{"formula": "Be2TeSe", "sg": "Cm", "xc": "PET-OMat-S (machine-learned potential)", "mixing enthalpy with respect to F-43m BeSe and F-43m BeTe [meV atom⁻¹]": 27.06}